| Compound | System | Theory | Remark | Transition level above valence band of monoclinic HfO2 (+1/0) [eV] | Transition level above valence band of monoclinic HfO2 (0/-1) [eV] |
|---|---|---|---|---|---|
| an O vacancy with added N near the interface of monoclinic HfO2(001) on amorphous SiO2 | 5.9 Å into the monoclinic HfO2 from interface 1 | r2SCAN | one site in one model; a metastable level in HSE06; the same calculation in HSE06 missed its lab check | 1.18 | 1.37 |